Simulation summary

Within rigid-ion Morse (force field), Zr2TiGeO8 (Cm) (+3% biaxial strain in the (100) plane, other dimensions held) is found to have an energy relative to the unstrained cell of 28.08 meV/atom and a mean in-plane stress, positive in tension of 10.34 GPa. Within PET-OMAD-S (machine-learned potential), tetragonal ordered AlP0.25Sb0.25As0.5 (I-4) (under biaxial strain of +1.6% in the (001) plane) is found to have an energy relative to the unstrained cell of 3.626 meV/atom and a mean in-plane stress, positive in tension of 1.510 GPa. Within PBE, tetragonal ordered BaZr0.5Ti0.5O3 (P4/mmm) (under biaxial strain of -1.2% in the (001) plane) (remark: doubtful: it includes the strain energy of another functional's geometry) is found to have an energy relative to the unstrained cell of 14.92 meV/atom. Within PBEsol, rhombohedral ordered Mg0.125Zn0.125Hg0.75Se0.125S0.125Te0.75 (R3m) (under biaxial strain of +1.5% in the (0001) plane) is found to have an energy relative to the unstrained cell of 2.973 meV/atom and a mean in-plane stress, positive in tension of 1.034 GPa. cubic LaScFe4 (F-43m) (uniaxial strain ε = +2% along [001]) was studied in PET-OMat-S (machine-learned potential), where its energy relative to the unstrained cell equals 1.697 meV/atom and its uniaxial stress, positive in tension equals 1.732 GPa. monoclinic PtPdNi2Ge4 (Pm) (uniaxial strain ε = -2.25% along [010]) was studied in PET-OMat-S (machine-learned potential), where its energy relative to the unstrained cell equals 1.554 meV/atom and its uniaxial stress, positive in tension equals -1.361 GPa. tetragonal CsP4F13 (I-4) (uniaxial strain ε = -2.25% along [001]) was studied in SevenNet-l3i5 (machine-learned potential), where its energy relative to the unstrained cell equals 0.360 meV/atom and its uniaxial stress, positive in tension equals -0.270 GPa. Within PET-MAD-S 1.6+D3(BJ) (machine-learned potential), hexagonal MgS (P6_3mc) (under biaxial strain of -2.25% in the (11-20) plane, other dimensions fixed) is found to have an energy relative to the unstrained cell of 9.701 meV/atom and a mean in-plane stress, positive in tension of -3.197 GPa.